First-principles data

crystal, space group, theory, volume per atom [Å³ per atom]
monoclinic PtSeS, "P2_1/c, No. 14", GGA-PBEsol, 21.6
rhombohedral Al2CS, "R-3m, No. 166", rev-vdW-DF2, 12.2
orthorhombic Ca8Bi4SO, "Cmmm, No. 65", GGA-PBEsol, 28.2
monoclinic InAlAsP, "Cm, No. 8", GGA-PBEsol, 24.0